First-principles data

- RbKAg2Se2 in P-3m1: PET-OMat-S+D3(BJ) (machine-learned potential) lowest optical phonon at the zone centre (negative if imaginary) 45.10 cm⁻¹
- ordered Ta₀.₅Nb₁.₅Au in Amm2, on the lattice of TaMo3Au2: PBEsol density of states within about 0.2 eV of the Fermi level 0.548 states/eV per atom
- Lu₂S₂Te in Immm: PBEsol static permittivity 16
- Sr₂MnO₂Cl₂ in I4/mmm: PBEsol+DMFT largest lasting moment of a d shell in the paramagnet 4.785 μB, largest instantaneous moment of a d shell 4.807 μB
- Ca₂NiPtIn₄ in Amm2: r2SCAN energy of formation -0.6 eV per atom
- CsRbLi₄I₆ in C2/m: SOGGA (remark: doubtful: it includes the strain energy of another functional's geometry) energy of formation -1.4 eV per atom
- Ca2Co3Au in R-3m: HSE06 lowest optical phonon at the zone centre (negative if imaginary) 97.91 cm⁻¹
- anti-NiAs-type niobium mononitride, +0.8% uniaxial strain along [0001]: PBEsol lowest optical phonon at the zone centre (negative if imaginary) 178.7 cm⁻¹, resistivity from phonons at 300 K (in the basal plane) 16.83 μΩ cm, resistivity from phonons at 300 K (along c) 13.47 μΩ cm, electron-phonon coupling constant λ 0.183, electrons' mean free path at 300 K 15.33 nm [experimental value: unstrained NbN (phase not stated): resistivity 78 μΩ cm, electron–phonon coupling constant 0.95 (femtosecond pump-probe reflectivity); unstrained NbN (δ, cubic, B1 (rock-salt), Fm-3m): resistivity 60 μΩ cm]
- CsAuZnTe₂ in Cmme: r2SCAN (remark: doubtful) mean electron mass 0.31 electron masses
- monoclinic lanthanum borate: HSE06 calculated smallest direct gap 6.683 eV
- Ti₃TaIn₂C₂ in P3m1: PBEsol lowest optical phonon at the zone centre (negative if imaginary) 66.83 cm⁻¹, resistivity from phonons at 300 K (in the basal plane) 18.07 μΩ cm, resistivity from phonons at 300 K (along c) 57.42 μΩ cm, electron-phonon coupling constant λ 0.290, electrons' mean free path at 300 K 15.87 nm
- trichromium silicide in Pm3̄n: revTPSS density of states within about 0.2 eV of the Fermi level 0.667 states/eV per atom
- MnCuZn6 in P4/mmm, +2% biaxial strain in the (001) plane: PBEsol calculated band gap 0.0 eV
- Cd2Zn5S7 in R3m: vdW-DF volume 23 Å³ per atom
- LiMgPdSn-type CrFeCoGa: PET-OMat-S (machine-learned potential) bulk modulus 148 GPa
- PtPd₃ in Cmmm: PBEsol electron-phonon coupling constant λ 0.356, electrons' mean free path at 300 K 6.726 nm
- Al₂Y in I4/mmm: PBEsol volume 21 Å³ per atom
- ordered Cd₀.₅Zn₀.₅Sn₀.₅Ge₀.₅Se₂ in Pm: HSE06 (remark: doubtful: it includes the strain energy of another functional's geometry) energy of formation -0.5 eV per atom
- Li2SnO3 in Cmmm, -1.2% uniaxial strain along [100]: LDA volume 10 Å³ per atom
- Y₂HfN in Immm: PET-OMat-S (machine-learned potential) volume 22 Å³ per atom
- WCuAl in Fmmm: optPBE-vdW density of states within about 0.2 eV of the Fermi level 0.461 states/eV per atom
- Rh₄Sn₃Pb₅ in P4̄3m, -1.2% uniaxial strain along [110]: r2SCAN+rVV10+SOC volume 23 Å³ per atom
- TiPt₂In in P4/mmm: SOGGA lowest optical phonon at the zone centre (negative if imaginary) 87.42 cm⁻¹
- Al₅NP₄ in I4̄: PET-OMAD-S (machine-learned potential) shear modulus (Hill average) 49.60 GPa, Young's modulus (Hill average) 127.4 GPa, elastic constant C11 150.9 GPa, elastic constant C12 65.08 GPa, elastic constant C13 77.51 GPa, elastic constant C33 143.2 GPa